DFT results

Q: What does rev-vdW-DF2 give for the reaction cyclo[C(CHC)CCCHCH]* → cyclo[CCCCHCH]* + CHC* on Ru(10-15) precovered with 8.9 O per nm² (in-plane cell area 1.35 nm²) (remark: not checked against measurements; the layer rearranges into a higher form than its reference, and a lower one may exist; the search may have missed a lower arrangement of the layer)?
A: The surface reaction energy ΔE, each adsorbate in its own cell is 0.85 eV.

Task: estimate the RPBE//rev-vdW-DF2 result for the reaction Co(CH2CHCH2)(CO)3(g) + 4 SiH3Cl(g) → CoSi2(s) + 2 SiCl2(g) + 3/2 C2H2(g) + 3 CO(g) + 7 H2(g) (remark: this method missed its lab check, putting depositions too far uphill).
Answer: ΔE$_{elec}$ of reaction 6.65 eV, Δ$_r$G at 200 °C, p$_i$ = 1 bar for every gas 0.69 eV, Δ$_r$G at 300 °C, p$_i$ = 1 bar for every gas -0.39 eV and Δ$_r$G at 400 °C, p$_i$ = 1 bar for every gas -1.48 eV